{"compound": "tetragonal ordered FeSe0.5S0.5", "space_group": "P4mm, No. 99", "method": "r²SCAN+rVV10", "magnetic moment [μB per atom]": 0.00}